Simulation summary

orthorhombic MoGeSi (Cmcm) / PBE / average volume per atom: 14 Å³/atom